DFT results

Al3B4N7 (Cm), at 2 GPa | LAK | harmonic average of the effective mass of holes over crystal directions 1.248 m₀
CuHgO₂ (P3m1) | RPBE | calculated VBM–CBM gap 0.0 eV
La6PdNi12Ag4 (Im-3m) | DFT (PBE) | magnetization M 0.0 μ_B/atom
CuNi₂Sn (Ama2), (001)-plane biaxial strain: -0.5% | DFT (PBEsol) | longest Cu–neighbour distance in the first coordination sphere 2.787 Å | strain component in the direction normal to (001) 0.541 %
W2MoSi6 (C222) | DFT (PBE) | softest optical mode frequency at q = 0 (negative if unstable) 153.1 cm-1
Cu6SbAsSe8 (Amm2) | DFT (r2SCAN) | calculated VBM–CBM gap 0.0 eV
MnS (P63/mmc) | DFT (PBE) | largest local magnetic moment (spin contribution) 3.819 μB [experiment: MnS (α, Fm-3m): ordered moment = 5 μB (for Mn, low temperature, neutron diffraction)]
Au₄BeS₆ (R3̄m) | PET-MAD-S 1.6 (machine-learned potential) | formation enthalpy -0.1 eV per atom
monoclinic aluminum niobate | DFT (PBEsol) | average of the 6 shortest interatomic distances from the Al site 1.913 Å
Hg2Mg2SeSTe2 (Pmm2) | PET-OMAD-S (machine-learned potential) | mean atomic volume 30 Å3/atom
Co₃Pt₂W₅ (P4/mmm), keeping the Fe₅Co₃Pt₂ lattice | DFT (PBE) | nearest-neighbor distance averaged over all atoms 2.528 Å | mean first-shell distance ⟨R⟩ for the W site 2.623 Å
Pb₃S₂Se (P3̄m1) | DFT (PBE) (remark: doubtful) | electron effective mass m* 0.14 m₀